Compound, Symmetry, Theory, Result
Cl6 I1 Rb1, C2/c, r²SCAN+rVV10, nearest-neighbour bond length d(I–Cl) 2.49 angstrom; nearest-neighbour bond length d(Rb–Cl) 3.50 angstrom
SnNbF6 (tin niobium fluoride), C2/m, r2SCAN, occupation n_2p per F atom 5.6; band center ε_2p − E_VBM of occupied F states -6.74 eV